Simulation summary

| Formula | Space group | Method | Bulk modulus B [GPa] |
|---|---|---|---|
| Li3TbTe3 | R-3 | DFT (r2SCAN) | 30 |
| Cu6InO8 | Fm-3m | DFT (r2SCAN) | 150 |
| SbAs3Te6 | P2_1/m | r2SCAN+rVV10 | 25 |
| HfNiAu | Pnma | DFT (r2SCAN) | 175 |
| Ti2ZnIn | P4/mmm | DFT (r2SCAN) | 105 |
| RbV4O10 | C2/m | DFT (r2SCAN) | 67 |
| CdSiAsP | I212121 | r2SCAN+rVV10 | 78 |
| Mo12NiSi3 | Fm-3 | DFT (r2SCAN) | 265 |